DFT results

trigonal SrPtSeO6 in No. 149 | HSE06 | calculated band gap: 4.04 eV
tetragonal K2PaF6 in No. 136 | r2SCAN | formation energy: -3.67 eV per atom
tetragonal CoPd2Ag in No. 123 | r2SCAN | absorption of a small sphere in water (400 to 700 nm): 18 μm²/μm³ | absorption of a small sphere in water (700 to 1350 nm): 3.8 μm²/μm³
Y5GeP4 in I4/m | r2SCAN | states at the Fermi level: 0.37 per eV per atom
triclinic C16H12BrNO3 in No. 2 | r2SCAN+rVV10 | mean Bader charge (C): 0.20 e | mean Bader charge (H): 0.16 e | mean Bader charge (O): -1.20 e | mean Bader charge (N): -1.36 e | mean Bader charge (Br): -0.09 e
monoclinic Na2Tl(CO3)(PO4) in No. 11 | HSE06 | calculated band gap: 2.97 eV
cubic Ba2AuAs in No. 225 | r2SCAN+rVV10 shifted to the HSE06 gap | direct absorption at 589 nm: 41 per μm | efficiency of an ideal solar cell 0.5 μm thick by direct absorption: 22.1 %
Ag4AuF5 in Immm | r2SCAN | bulk modulus: 66 GPa
monoclinic La3Pt4Al2 in No. 12 | r2SCAN | interband ε2 (0.5 eV): 80 | interband ε2 (0.75 eV): 48 | interband ε2 (1 eV): 32 | interband ε2 (1.25 eV): 25 | interband ε2 (1.5 eV): 22 | interband ε2 (2 eV): 13
monoclinic VMn2As4 in No. 12 | r2SCAN | mean Bader basin volume (V): 10.5 Å³ | mean Bader basin volume (Mn): 11.1 Å³ | mean Bader basin volume (As): 23.0 Å³
rhombohedral Li3SrTcN3 in No. 148 | r2SCAN | electron effective mass: 1.80 electron masses
orthorhombic ScMgGaSn in No. 47 | r2SCAN | plasma frequency: 5.77 eV | rms Fermi velocity: 8.08 ×10⁵ m/s | resistivity times mean free path: 12.5 ×10⁻¹⁶ Ω m² | lowest plasma frequency: 5.66 eV | highest plasma frequency: 5.92 eV | resistivity times mean free path along best axis: 11.7 ×10⁻¹⁶ Ω m²
monoclinic La8NiRh2C in No. 10 | r2SCAN | electrons per atom (filled shells, Rh 4d): 8.3 | band centre from the Fermi level (filled shells, Rh 4d): -2.86 eV | electrons per atom (filled shells, C 2p): 3.1 | band centre from the Fermi level (filled shells, C 2p): -1.83 eV
rhombohedral LaScZn17 in No. 160 | r2SCAN | states at the Fermi level: 0.22 per eV per atom
rhombohedral Ca2Pd3In in No. 166 | r2SCAN (remark: metallic, and in good metals electrons carry most of the heat) | bulk over shear modulus: 2.56 | longitudinal sound speed: 4.37 km/s | transverse sound speed: 2.21 km/s | mean sound speed: 2.48 km/s | Debye temperature: 271 K | minimum lattice thermal conductivity: 0.66 W/(m K)
tetragonal Sr5Pd2Ag in No. 140 | r2SCAN | interband ε2 (0.5 eV): 55 | interband ε2 (0.75 eV): 35 | interband ε2 (1 eV): 26 | interband ε2 (1.25 eV): 18 | interband ε2 (1.5 eV): 17 | interband ε2 (2 eV): 11